With rSCAN, we obtain for H substituting for O in Zr3O (space group R-3c) (1 in 8) (remark: doubtful: it includes the strain energy of another functional's geometry) a substitutional energy of 5.54 eV.

With HSE06, we obtain for W incorporated on the Al sublattice in A15 triniobium aluminide (space group No. 223) (1 in 8) a substitutional energy of 0.18 eV.

With HISS, we obtain for Al incorporated on the Ta sublattice in hexagonal tantalum diboride (12.5% Al) a density of states N(E) averaged over approximately E$_{F}$ ± 0.4 eV of 0.248 states/eV per atom.

Calculations on a (110) slab of MgC$_{2}$ (magnesium acetylide) (space group No. 136) (5.5 Å film) with HISS yield a theoretical E$_{g}$^dir of 5.123 eV.